Ru₃Ta (Pm3̄m) (uniaxially strained by +1% along [110]) was studied in r²SCAN, where its mass per unit volume equals 13.74 g/cc and its longest Ru–neighbour distance in the first coordination sphere equals 2.769 Å.
GaAl₂N₃ (Cm) was studied in GGA-PBE, where its cell volume per atom equals 11 A^3/atom.
Ti3Mn3InBi (Amm2) was studied in GGA-PBEsol (remark: doubtful), where its net magnetic moment μ equals 0.5 Bohr magnetons per atom.
GeTaCSn (R3m) was studied in rVV10, where its mass per unit volume equals 7.713 g/cc, its mean NN distance equals 2.308 Å, its unit-cell edge length a equals 3.316 Å and its mean distance between the tantalum site and the 3 closest atoms equals 2.063 Å.
Within PBE+D3(BJ), BiBaLi (P6̄2m) (uniaxially strained by +2% along [0001]) is found to have a cell volume per atom of 33 A^3/atom.
Within PET-MAD-S 1.6 (machine-learned potential), PbIn₃Ag₃Sb (Pm) is found to have a lowest optical-branch frequency at the BZ center (negative for an imaginary mode) of 28.12 cm⁻¹.
rhombohedral AgBiSe2 (R-3m) was studied in GGA-PBEsol, where its enthalpy of formation equals -0.3 eV atom⁻¹. Measurements on AgBiSe2 (P-3m1) find a formation enthalpy of -94.1 kJ/mol (298 K, EMF).
Cr₃La₂Na₂O₁₀ (Immm) was studied in PBE+U, where its maximum local spin moment equals 2.320 μ_B.